boron nitride (F-43m, cubic), Si–Si defect pair (Si<sub>B</sub>–Si<sub>B</sub>), charge 0, atom: N with 2 B at 1.48 Å and 2 Si at 1.74 Å, 1.7 Å from the defect by r²SCAN ΔSCF (remark: such values missed their lab check) → binding-energy shift of the N 1s photoemission peak from its position in the defect-free material -0.94 eV, initial-state N 1s binding-energy shift with respect to the pristine crystal -0.72 eV, core-hole screening component of the nitrogen 1s XPS chemical shift vs. the defect-free crystal -0.22 eV
Sc/Ta-substituted BaZrO<sub>3</sub> in the perovskite structure (1 Zr-site Sc and 1 Zr-site Ta per 8 f.u.), lowest-energy configuration found, relaxed to zero stress, space group P2/m by PBEsol (remark: not checked against measurements; its symmetry isn't settled; a negative frequency is imaginary) → frequency of the lowest optical mode at Γ in the 40-atom cell without LO-TO splitting -12 1/cm, highest optic-mode wavenumber at the Brillouin-zone centre (cell of 40 atoms, LO–TO splitting omitted) 800 1/cm
tetragonal (P42/nmc) HfO2 with La on 12.5% of the cation sites and compensating vacancies on 3.12% of the O sites, clamped to the polar phase's (001) plane at +2% biaxial strain, in its own lowest orientation, one quasi-random Hf28La4O62 cell by r²SCAN+rVV10 (remark: not checked against measurements; the tetragonal cell is distorted, and is tetragonal only on average) → average high-frequency dielectric constant ε<sub>∞</sub> 4.62
Si2H6 adsorbed on Si-terminated tetragonal MoSi2(112) precovered with 9.7 CO per nm², 1.24 nm² cell by rev-vdW-DF2 (remark: the surface itself rearranges; the layer has a lower arrangement that the search missed; may include a further rebuilding of the surface) → sum of net atomic Bader charges over the adsorbate 0.04 e, adsorption-induced work function change -0.44 eV, highest adsorbate normal-mode frequency (harmonic approximation) 2176 1/cm
α-cristobalite SiO<sub>2</sub>(101) surface with 4.9 single silanol groups per nm², band of the O-H stretch of hydrogen-bonded OH bonded to Si (one mode per cell) at the reacting site after the step O-HfCl3* + tBuOH → O-HfCl2(OtBu)* + HCl (earlier: HfCl4 binds at O-H and loses Cl as HCl), 1.6 nm² per periodic cell by r²SCAN+rVV10 (remark: such values missed their lab check in r2SCAN+rVV10; the product may have lower forms) → harmonic wavenumber 3319 1/cm, ν̃_harm with H replaced by ²H 2422 1/cm
GaN(0001), with three Cl for every four top Ga atoms, etch step *GaCl2 + *N + HF(g) + H2O(g) → *GaCl2-F + *N-H + H2O(g), where F is shared with Ga (HF splitting its H-F bond over GaCl2 and N, with H2O as the proton's relay), 1.05 nm² cell by rev-vdW-DF2//r²SCAN+rVV10 (remark: not checked against measurements; other bonds change too; the polar slab has an unscreened field) → E<sub>ads</sub> of both molecules together before reaction (negative if bound) -1.25 eV
gaseous TaCl(OEt), name: chloro(ethoxo)tantalum by G0W0@ωB97X-D3(BJ)//ωB97X-D3(BJ) (remark: not checked against measurements; a ground state's spin is unsure; spin-contaminated) → vertical ionization energy from occupied level 1 (counted from the HOMO, degenerate levels as one) 7.1 eV, vertical ionization energy from occupied level 2 (counted from the HOMO, degenerate levels as one) 7.7 eV, vertical ionization energy from occupied level 3 (counted from the HOMO, degenerate levels as one) 7.8 eV, vertical ionization energy from occupied level 4 (counted from the HOMO, degenerate levels as one) 11.6 eV, vertical ionization energy from occupied level 5 (counted from the HOMO, degenerate levels as one) 12.1 eV, vertical ionization energy from occupied level 6 (counted from the HOMO, degenerate levels as one) 12.2 eV
the aqueous reaction HF + SiF3(OGa(OH)2(H2O)) → SiF4 + Ga(OH)3(H2O), undissociated molecules at 1 mol/L in pure water, no explicit solvent by DLPNO-CCSD(T)/CBS//B3LYP-D4 plus ωB97M-V/SMD solvation (remark: checked against only a few measurements; the continuum hydrates HF too weakly) → ΔG<sub>rxn</sub> at 25 °C 6.3 kJ mol⁻¹
a-InGaZnO (In:Ga:Zn = 3:2:1), O atom (bonded to 3 In and 1 Ga; 3.06 Å from the defect) at an O vacancy (charge 0; the missing O was bonded to 2 In and 1 Ga; nearest metals In at 1.7 Å, In at 1.9 Å, Ga at 2.6 Å, Ga at 3.1 Å and Ga at 3.4 Å) by HSE06 on r²SCAN geometries (remark: such values missed their lab check; a learned potential made the glass) → C_Q(¹⁷O) 4.05 MHz
CH<sub>3</sub>NCH adsorbed on the Al-terminated Ni<sub>2</sub>Al<sub>3</sub>(10-11) surface by optB88-vdW//rev-vdW-DF2 (remark: the same calculation in rev-vdW-DF2 missed its lab check) → formation energy taking CH<sub>4</sub>(g), NH<sub>3</sub>(g) and H<sub>2</sub>(g) as reference states 0.75 eV
interstitial H in amorphous In-Ti-O with an In/Ti atomic ratio of 5/1, q = -1, O–H group with O–In = 2.10, 2.13 Å and H···O = 1.64 Å to the next O by r²SCAN (remark: a learned potential made the glass; this method's wavenumbers just missed their lab check) → ν_O-H (harmonic) 2992 1/cm, R_O-H 1.000 Å, Bader net charge on hydrogen 0.62 e
water-mediated scission of the Si–O bond in the silicon model cluster SiH(SiH<sub>3</sub>)<sub>2</sub>–OH in the aqueous phase, 3 additional explicit water molecules, pure water, associative pathway, not the lowest one found by r²SCAN-D4/SMD//B3LYP-D4 (remark: this method missed its lab check) → Gibbs free energy barrier at 25 °C (largest rise from the reactants or any preceding minimum) 82.9 kJ mol⁻¹
gas-phase dissociation WCl5(OSiMe3) → WCl5 + OSiMe3 by B2GP-PLYP-D3(BJ)//ωB97X-D3(BJ) (remark: not checked against measurements) → bond dissociation energy at 0 K 3.91 eV
WO(C<sub>2</sub>H<sub>5</sub>)F<sub>3</sub>(ads) → WOF<sub>3</sub>(ads) + C<sub>2</sub>H<sub>5</sub>(ads) on W(110) by optB88-vdW//rev-vdW-DF2 (remark: the same calculation in rev-vdW-DF2 missed its lab check) → transition-state energy relative to the adsorbed reactant 0.62 eV
molybdenum phosphide (P-6m2, hexagonal), vacancy-mediated migration of W, substituting for Mo, as a complex with a vacant Mo site by r²SCAN (remark: not checked against measurements; a structure wasn't relaxed in its final electronic state; activation energies built on it missed their lab check) → E<sub>m</sub> in the (001) plane 4.45 eV, upper bound on the migration barrier for three-dimensional diffusion 5.58 eV, E<sub>saddle</sub>,max (solute hops) − E<sub>min</sub> (solute–vacancy pair) 4.45 eV
initially clean Mo(110) with 7.2 S atoms added per nm², recoil ejection of S from the surface, S sitting 0.01 Å below the top atom, 4-fold coordinated to substrate Mo, one run after a 6.345 eV kick straight out along the normal, lateral cell area 0.84 nm², 0 K by r²SCAN molecular dynamics → magnetic moment from the spin density inside the S's atomic spheres at a simulation time of 8.87 fs 0.00 Bohr magnetons, magnetic moment from the spin density inside the S's atomic spheres at a simulation time of 19.83 fs 0.00 Bohr magnetons, magnetic moment from the spin density inside the S's atomic spheres at a simulation time of 35.2 fs 0.70 Bohr magnetons, magnetic moment from the spin density inside the S's atomic spheres at a simulation time of 53.36 fs 0.91 Bohr magnetons, magnetic moment from the spin density inside the S's atomic spheres at a simulation time of 83.08 fs 1.03 Bohr magnetons
CH<sub>2</sub>-bridged OSG (SiCOH) with CH<sub>2</sub> at 25% of the bridging sites (modeled as Si<sub>32</sub>C<sub>16</sub>O<sub>48</sub>H<sub>32</sub>), reaction Si-C + CH3OH → Si-OCH3 + H-C of one molecule with one Si-C bond, one bond selected for low E<sub>product</sub>, r = 1.84 Å, θ(Si–C–X) = 106°/111°/117°, nearest neighbors of attacked Si: 3 O and 1 C, of leaving C: 2 H and 2 Si by rev-vdW-DF2 on r²SCAN+rVV10 geometries (remark: the same calculation in r2SCAN+rVV10 missed its lab check on reaction energies; the glass is a bond-switching model) → Δ<sub>r</sub>E relative to the infinitely separated molecule and glass, negative if exoergic -1.20 eV
bare (1-102)-oriented α-Al<sub>2</sub>O<sub>3</sub> substrate, ordered monolayer of the amine C10H6F17N (R-NH2 → RNH2*, R = 1H,1H,2H,2H-perfluorodecyl), 2.74 molecules per square nanometre, with 2 in the computational cell by rev-vdW-DF2 → number of gauche defects in the tails 1 per cell, average number of bonds between adsorbate and surface, N<sub>b</sub> 1 per molecule, average length of the bonds between the molecule's nitrogen and surface aluminum 2.01 Å
pristine p(2×2)-reconstructed Si(100) with buckled dimers, Ti atom (in C6H18N3Ti; bonded to 3 N, and to Si of the surface) of the adsorbed product of the step Ti(NMe2)4 → Ti(NMe2)3* + NMe2*, 0.85 nm⁻² coverage by HSE06 ΔSCF on r²SCAN+rVV10 geometries (remark: its lab check passed, but had no case like this; its calibration, in a metal, may not carry over; the product may have lower forms; less sure, as electrons probably drifted into a level that the hole pulls down; less sure for a transition metal in a compound) → Ti 2p3/2 binding energy (referenced to the vacuum level of the adsorbate-free surface, calibrated to one measured line) 460.50 eV
removal of one fluorine atom from an isolated TeF<sub>6</sub> molecule to leave TeF<sub>5</sub> by CCSD(T)//ωB97X-D3(BJ) (remark: not checked against measurements) → bond dissociation energy at 0 K 4.56 eV
interstitial oxygen close to the interface of m-HfO<sub>2</sub>(001) with amorphous SiO<sub>2</sub>, 5.1 Å into the monoclinic HfO2 from interface 2, bonded to 3 Hf + 1 O at charge +2, bonded to 3 Hf at charge -2 by HSE06 (remark: one site in one model) → total spin magnetization in charge state +2 0.00 Bohr magnetons, nearest-neighbour distance of the O atom (O–O), q = +2 1.453 Å, IAO-based partial atomic charge on O at total charge +2 -0.41 e
cubic BN (F-43m) containing 2.7×10²¹ cm⁻³ substitutional Ge on N sites (3.12% site fraction), without spin-orbit coupling, r2SCAN cell size and shape kept as before doping, periodically spaced neutral dopants, local point group 3m by HSE06 on r²SCAN geometries (remark: not checked against measurements; another form is close in energy, and other methods may prefer it) → theoretical mean energy of the lowest minority-spin Ge p level in the gap (above the valence band edge) 2.11 eV, theoretical bottom of the lowest minority-spin Ge p level in the gap (above the valence band edge) 1.94 eV, theoretical top of the lowest minority-spin Ge p level in the gap (above the valence band edge) 2.40 eV, filling of the lowest minority-spin Ge p level in the gap 100 %, share on Ge of the lowest minority-spin Ge p level in the gap 35 %
WN (Pm-3m), Os on N's site by optB86b-vdW on r²SCAN geometries (remark: not checked against measurements) → dissolution energy of Os with bulk Os and N<sub>2</sub> as reference states 3.48 eV
surface reaction SiCl<sub>3</sub>N(CH<sub>3</sub>)<sub>2</sub>(a) → N(CH<sub>3</sub>)<sub>2</sub>(a) + SiCl<sub>3</sub>(a) on ZrSi<sub>2</sub>(021) terminated by Si (cell with c < a < b) by rev-vdW-DF2 (remark: this method missed its lab check; a lower path, on which other bonds change too, may exist; only an estimate, as no saddle converged) → transition-state energy relative to the adsorbed reactant 1.36 eV, energy of the activated complex relative to the reactant in the gas phase 0.68 eV
a-InGaZnO (In:Ga:Zn = 5:1:6), O atom (bonded to 3 In; to 4 In without the defect; 2.95 Å from the defect) at interstitial H (charge -1; as H on metal; nearest metals In at 1.8 Å, In at 1.9 Å, In at 2.8 Å, Ga at 3.1 Å and In at 3.5 Å) by LAK on r²SCAN geometries (remark: such values missed their lab check; a learned potential made the glass; usually not the lowest form at this charge; includes a lasting rearrangement of the glass) → C_Q(¹⁷O) 3.73 MHz
HfO<sub>2</sub> on In<sub>3</sub>GaZn<sub>2</sub>O<sub>8</sub> (both amorphous), O atom (bonded to 1 H at 1.00 Å, 2 Hf at 2.12 to 2.56 Å and 1 Zn at 2.17 Å; bonded to the added H; 1.0 Å into the amorphous HfO2 from the interface) at Al on In's site with added H (charge +1; 0.6 Å into the amorphous In3GaZn2O8 from the interface) in a stack by HSE06 (remark: one small model of the interface) → ground-state intrinsic atomic orbital charge q<sub>IAO</sub> of O -0.89 e
missing O atom near the interface of an Al<sub>2</sub>SiO<sub>5</sub> film on GaN(0001), 3.0 Å into a-Al<sub>2</sub>SiO<sub>5</sub>, interface 1 = Ga-face (0001) GaN in contact with Al<sub>2</sub>SiO<sub>5</sub>, site bonded to 1 Al + 1 Si by HSE06 (remark: one site in one model; a metastable level; includes a wider rearrangement of the stack; not converged with the cell's size; a lower structure may be missing; this method missed its lab check) → +2/+1 CTL relative to the GaN VBM 3.06 eV, E<sub>c</sub> − E(+2/+1), GaN 0.15 eV, Fermi level above the amorphous Al<sub>2</sub>SiO<sub>5</sub> VBM at which charge states +2 and +1 have equal formation energy 3.89 eV, CTL (+2/+1) depth below the a-Al<sub>2</sub>SiO<sub>5</sub> CBM 1.83 eV
amorphous Ga-Zn-O with Ga:Zn = 1:2, O atom (bonded to 1 Ga and 3 Zn; 2.62 Å from the defect) at interstitial H (charge -1; as H on metal; nearest metals Zn at 1.6 Å, Zn at 2.0 Å, Zn at 2.7 Å, Zn at 2.9 Å and Zn at 3.0 Å) by LAK on r²SCAN geometries (remark: such values missed their lab check; a learned potential made the glass; usually not the lowest form at this charge; includes a lasting rearrangement of the glass) → C_Q(¹⁷O) -2.32 MHz
zinc blende gallium(III) phosphide (F-43m, cubic), Au dopant on a Ga site (Au<sub>Ga</sub>), charge +1, spin 3/2, about Td symmetry, nucleus: P with 4 Ga at 2.36 Å, 9.74 Å from the atom with the most spin, mean of 12 alike by HSE06 (remark: the ground state is unsure; the isotropic part lacks core polarization) → ³¹P A-tensor principal component of least magnitude 1.52 MHz, ³¹P principal hyperfine coupling constant (intermediate in magnitude) 1.77 MHz, ³¹P principal hyperfine coupling constant (largest in magnitude) 4.90 MHz
the transition state of the gas-phase protolysis BBr2I + HI → BBrI2 + HBr, singlet path by ωB97X-D3(BJ) → incipient H–Br bond distance 1.71 Å, Mayer bond index for the forming H-Br bond 0.44
ZnTe (F-43m), vacancy of Te next to a vacancy of Te, in its lowest form at each charge by HSE06 (remark: the pair may not be bound; not checked against measurements) → E(4+/2+) - E<sub>VBM</sub> 0.27 eV, ∂(ε(+4/+2) − E<sub>VBM</sub>)/∂P -152 meV/GPa, pressure coefficient of the energy separation from the (+4/+2) level up to the CBM 261 meV/GPa
reaction Ir(MeCp)(chd)* → Ir(MeCp)* + chd* on Ir(211) precovered with 7.7 O per nm², 1.82 nm² cell, chd: 1,3-cyclohexadiene by rev-vdW-DF2 (remark: this method missed its lab check on clean surfaces' barriers; the barrier may be far too high, as the path may not begin at the reactant's lowest pose; DFT didn't follow the whole path; it binds differently on the clean surface; the clean surface's value is doubtful) → transition-state destabilization relative to the clean surface, both energies referenced to the gas (positive = less stable) 3.02 eV